Crystal & Symmetry & Case & Method & Remark & Result \\
\hline
InAlTe$_3$ & P2$_1$/m, No. 11 & +1.2% [010]/[001] shear strain & HSE06+D3 & without LO-TO splitting & highest zone-center phonon frequency 401 cm⁻¹ \\
Zn$_3$Ge$_5$ & R-3m, No. 166 & - & DFT (PBEsol) & - & bulk modulus 73 GPa \\
MoCl6 & P-31m & at 0.5 GPa & r²SCAN+D3(BJ) & - & volume 24 Å³ per atom \\
KTlGeCl5Br & Imm2 & - & DFT (PBEsol) & - & calculated smallest direct gap 1.423 eV \\
SrCd$_2$Al$_3$ & P6/mmm, No. 191 & - & DFT (PBEsol) & - & elastic constant C33 100.4 GPa; elastic constant C44 19.34 GPa; Drude plasma energy (mean over directions) 6.371 eV; Drude plasma energy (in the basal plane) 6.244 eV; Drude plasma energy (along c) 6.618 eV; resistivity times mean free path, ρλ (mean over directions) 11.11 10⁻¹⁶ Ω m² \\
CaAg$_2$In & Fm-3m, No. 225 & - & hybrid DFT (HSE06) & doubtful & mean Fermi velocity 9.322 10⁵ m/s \\
SrCaO2 & P4/mmm & at 6 GPa & DSH & - & calculated smallest direct gap 6.428 eV \\
Ca2AgAu & Amm2 & - & DFT (PBEsol) & - & volume 25 Å³ per atom \\
Ti4PtAg & P4/mmm & - & DFT (LDA) & - & density of states within about 0.2 eV of the Fermi level 0.608 states/eV per atom \\
CaCdAsH & P6$_3$mc, No. 186 & +1.5% strain along the [11-20] axis, no transverse cell relaxation & DFT (PBEsol) & without LO-TO splitting & highest zone-center phonon frequency 1321 cm⁻¹ \\
In$_2$Al$_2$SbAs$_3$ & P-4m2, No. 115 & uniaxial strain ∥ [001]: +0.75% & DFT (r2SCAN) & without LO-TO splitting & highest zone-center phonon frequency 355 cm⁻¹ \\
InAl3Bi4 & P3m1 & - & DFT (PBEsol) & without LO-TO splitting & highest zone-center phonon frequency 284 cm⁻¹ \\